Calculated properties

SrPb5Te6 (space group C2/m) by DD-RSH-CAM → theoretical band gap 1.41 eV
ordered In0.75Ga0.25Se0.75S0.25 (space group R3m, #160) by mTASK → theoretical band gap 1.77 eV
ZrS2 (zirconium disulfide) (space group P63mc, #186), biaxial ε∥ = -1.5%, (0001) plane by RS-DDH → theoretical band gap 1.59 eV; vs measured: unstrained ZrS2 (phase not stated): band gap 1.68 eV (single crystal, 298 K, indirect, E perpendicular to c, optical transmission)
HgGa4Sb4Te (space group R3m), +2% uniaxial strain along [11-20], other dimensions held by rVV10 → theoretical band gap 0.00 eV